BEEF-vdW predicts that a neutral Te vacancy (site 5 of 5) in Sb6STe8 [Cm] (30-atom cell, from the pure elements) (remark: doubtful: it includes the strain energy of another functional's geometry) has an E_f of 1.2 eV.